Simulation summary

crystal, space group, functional, density [g/cm³], energy above competing phases [meV/atom], cohesive energy [eV/atom]
Ca7Cu8MgN8, "I-4m2, tetragonal", DFT (r2SCAN), 4.34, 25, 4.19